DFT results

- HgMgO2 (R-3m, #166), 16 GPa: HSE06 computed band gap 2.8 eV
- As4In7PSb2 (R3m, #160): PET-MAD-S 1.6 (machine-learned potential) (remark: without LO-TO splitting) top optical phonon 309 cm⁻¹